When KRa2BiO5 (space group Immm) is calculated with r²SCAN, the CBM effective mass is 0.59 m₀.

When Cs2TlSbF6 (space group R3) is calculated with r²SCAN, the CBM effective mass is 0.80 m₀.

We ran r²SCAN on AuIn2PuO8 (space group C2/m) and found that its CBM effective mass is 3.20 m₀.

We ran r2SCAN+rVV10 on BaCa2GeBr8 (space group P2/m) and found that its CBM effective mass is 0.89 m₀.

We ran r²SCAN on BiTa3O9 (space group P21/m) and found that its CBM effective mass is 1.10 m₀.

When SrCa2PbCl8 (space group P2/m) is calculated with r2SCAN+rVV10, the CBM effective mass is 1.30 m₀.

We ran r2SCAN+rVV10 on Rb3CeSb2Te6 (space group C2/m) and found that its CBM effective mass is 4.30 m₀.

We ran r2SCAN+U on TaVO4 (space group P21/c) and found that its CBM effective mass is 2.50 m₀.

We ran r2SCAN+rVV10 on KLiSnS2 (space group C2/m) and found that its CBM effective mass is 0.35 m₀.

We ran r2SCAN+rVV10 on C9H14O5 (space group P21) and found that its CBM effective mass is 14.00 m₀.

When Na3ErTm2S6 (space group C2/m) is calculated with r²SCAN, the CBM effective mass is 0.54 m₀.

When BaSbF7 (space group P-1) is calculated with r²SCAN, the CBM effective mass is 0.92 m₀.